First-principles data

Within r2SCAN+rVV10, diffusion of the Si self-interstitial in bulk tetragonal MoSi2 (remark: the same calculation in r2SCAN missed its lab check) is found to have a migration activation energy of 0.43 eV.
Cu migration by the vacancy mechanism in Ti5Si3 in P63/mcm (on Ti's site, paired with a vacancy of Ti) was studied in PBEsol on r2SCAN geometries (remark: not checked against measurements; activation energies built on it missed their lab check), where its migration energy along [001] equals 2.42 eV, its upper bound on the 3D migration barrier equals 2.72 eV and its energy of the highest solute–vacancy exchange transition state above the lowest-energy solute–vacancy pair equals 1.38 eV.
N migration by the vacancy mechanism in cubic Sc2O3 in Ia-3 (path: the lowest for long-range travel, on O's site, paired with a vacancy of O, charge +1) was studied in DFT (r2SCAN) (remark: not checked against measurements), where its migration barrier E_m equals 1.53 eV.
Au hopping between interstitial positions in Ta₂N in P3̄1m, No. 162 was studied in optB86b-vdW on r2SCAN geometries (remark: not checked against measurements), where its migration energy in the (001) plane equals 1.39 eV, its migration energy for three-dimensional diffusion equals 2.58 eV and its transition-state solution energy of Au, highest saddle, vs. elemental bulk Au equals 8.47 eV.